- amorphous indium gallium zinc oxide with an atomic ratio of In:Ga:Zn = 1:4:1, Ga atom (neighbours O at 1.83, 1.83, 1.85 and 1.91 Å; nearest metal In at 3.00 Å; 2.47 Å from the defect) at interstitial H (charge +1; as a hydroxyl; nearest metals Ga at 2.3 Å, Zn at 2.5 Å, Ga at 2.5 Å, Ga at 2.5 Å and Zn at 2.8 Å): HSE06 ΔSCF on r2SCAN geometries (remark: not checked against measurements; a learned potential made the glass; without the cell's charged background, about 0.2 eV higher per unit of positive charge) ΔE_B(Ga 2p) with respect to the pristine-film Ga average 0.05 eV